First-principles data

Within r²SCAN+D3(BJ), Te (P21) is found to have a total energy with respect to the P41 structure of 18.80 meV atom⁻¹.